DFT results

crystal & space group & method & result \\
\hline
Pt$_{3}$SiSr & C2/m & r2SCAN & unscreened plasma energy of free electrons 3.53 eV; least unscreened plasma energy over polarisations 3.37 eV; lowest plasmon 13.34 eV; plasmonic quality −ε1/ε2 at 633 nm 0.20; sunlight absorbed by an opaque piece 42 %; daylight through a 10 nm film 27 % \\
IrO$_{6}$Ra$_{2}$Y & Fm$\bar{3}$m & r2SCAN & mean spins with what they induce (Ir) 1.98 μB \\
LaGeF & Cmcm & r2SCAN & interband ε2 (3 eV) 9.1; interband ε2 (5 eV) 7.2 \\
Ge$_{7}$MgRh$_{3}$ & R$\bar{3}$c & r2SCAN & plasma frequency 2.81 eV; rms Fermi velocity 4.74 ×10⁵ m/s; resistivity times mean free path 30.8 ×10⁻¹⁶ Ω m²; lowest plasma frequency 2.06 eV; highest plasma frequency 3.12 eV; resistivity times mean free path along best axis 25.7 ×10⁻¹⁶ Ω m² \\
BaGeSe$_{4}$Sr & P2$_{1}$/m & r2SCAN+rVV10 & computed band gap 1.94 eV \\
CuH$_{4}$K$_{3}$ & Pmmn & HSE06 & computed least direct gap 3.47 eV; computed band gap with spin-orbit coupling 3.42 eV \\
AuRhTi$_{6}$ & Pm$\bar{3}$ & r2SCAN & magnetisation 0.091 T; spin polarisation at Fermi level -1 % \\
K3NdSm2S6 & C2/m & r2SCAN+rVV10 shifted to the HSE06 gap & refractive index at 589 nm (perpendicular to the ab plane) 2.18; refractive index at 589 nm (along a) 2.33; refractive index at 589 nm (along b) 2.33 \\
CrS$_{6}$Ta$_{2}$ & C2/m & r2SCAN+rVV10 & net magnetic moment 0.00 μB/atom \\
Sb$_{4}$Sr$_{3}$ & Fdd2 & r2SCAN+rVV10 & formation energy -1.01 eV/atom \\
AgS$_{8}$Zr$_{4}$ & F$\bar{4}$3m & r2SCAN & mean Bader charge (Ag) 0.51 e; mean Bader charge (Zr) 2.15 e; mean Bader charge (S) -1.14 e \\
CuMgRh$_{2}$Y$_{4}$ & P4/mmm & r2SCAN & permittivity at 633 nm (ε1) 0.14; permittivity at 633 nm (ε2) 8.0 \\
CdRu$_{4}$Sc$_{5}$ & P4/mmm & r2SCAN & nearest neighbours (Sc–Ru) 2.69 Å; nearest neighbours (Sc–Cd) 3.12 Å \\
LiPbPd & P6$_{3}$/mmc & r2SCAN & nearest neighbours (Pd–Pb) 2.74 Å; nearest neighbours (Li–Li) 2.90 Å \\
Ag$_{2}$Pt$_{7}$Y$_{3}$ & R$\bar{3}$m & r2SCAN & mean Bader charge (Y) 1.83 e; mean Bader charge (Pt) -0.74 e; mean Bader charge (Ag) -0.14 e \\
AsF$_{3}$GaH$_{2}$O$_{4}$Rb & C2/c & r2SCAN & elastic constant (C46) 4.6 GPa \\
Ac$_{2}$O$_{6}$U & Immm & r2SCAN & formation energy -3.62 eV/atom \\
NbTe$_{2}$ & R3m & r2SCAN+rVV10 & sizes of spin moments (with spin-orbit coupling, Nb) 0.59 μB; net spin moment (with spin-orbit coupling) 0.83 μB per formula unit \\
Cu$_{2}$K$_{3}$NaP$_{2}$ & Pm & r2SCAN & electrons per atom (filled shells, K 3p) 6.0; band centre from the valence band top (filled shells, K 3p) -14.81 eV; electrons per atom (filled shells, Cu 3d) 9.8; band centre from the valence band top (filled shells, Cu 3d) -2.23 eV; electrons per atom (filled shells, P 3p) 4.6; band centre from the valence band top (filled shells, P 3p) -1.78 eV \\
InS$_{3}$Sc & Cmc2$_{1}$ & GW (G0W0@r2SCAN) & computed band gap 3.17 eV \\
B$_{4}$Ti$_{3}$ & Immm & r2SCAN & bulk modulus 233 GPa \\
Ho$_{6}$Mn$_{23}$ & Fm$\bar{3}$m & r2SCAN & mean Bader charge (Ho) 1.25 e; mean Bader charge (Mn) -0.32 e \\
ordered NiSe$_{0.5}$S$_{0.5}$ & Cmm2 & r2SCAN & absorption of a small sphere in water (400 to 700 nm) 41 μm²/μm³; absorption of a small sphere in water (700 to 1350 nm) 7.6 μm²/μm³ \\
Ir$_{3}$La$_{2}$MgSn$_{4}$ & P$\bar{4}$m2 & r2SCAN & mean Bader charge (La) 1.60 e; mean Bader charge (Mg) 1.54 e; mean Bader charge (Ir) -1.56 e; mean Bader charge (Sn) -0.01 e \\
C$_{18}$H$_{30}$F$_{2}$O$_{2}$P$_{2}$ & P$\bar{1}$ & HSE06 & computed least direct gap 4.00 eV; computed band gap with spin-orbit coupling 3.98 eV \\
TlCoInCl6 & C2 & r2SCAN+U+rVV10 & distance to the next valence band of its spin 0.08 eV \\
AsCoCr & Pnma & r2SCAN & electrons per atom (filled shells, Cr 3d) 5.1; band centre from the Fermi level (filled shells, Cr 3d) -2.30 eV; electrons per atom (filled shells, Co 3d) 7.9; band centre from the Fermi level (filled shells, Co 3d) -2.28 eV; electrons per atom (filled shells, As 4s) 1.5; band centre from the Fermi level (filled shells, As 4s) -12.80 eV \\
Ce$_{6}$P$_{17}$Pd$_{6}$ & I$\bar{4}$3m & r2SCAN & site moments (Ce) 1.00 μB \\
Pd2VTe6 & Pnnm & r2SCAN+rVV10 & electrons per atom (filled shells, Pd 4d) 9.2; band centre from the Fermi level (filled shells, Pd 4d) -3.61 eV; electrons per atom (filled shells, V 3d) 3.9; band centre from the Fermi level (filled shells, V 3d) -1.48 eV; electrons per atom (filled shells, Te 5s) 1.9; band centre from the Fermi level (filled shells, Te 5s) -11.54 eV \\
AuHf$_{6}$Pt & Pm$\bar{3}$ & r2SCAN & formation energy -0.43 eV/atom \\
HfSe$_{6}$U$_{2}$ & C2/m & r2SCAN+rVV10 & site moments (U) 1.98 μB \\
Ag$_{5}$AtF$_{4}$ & C2/m & r2SCAN & formation energy -0.96 eV/atom \\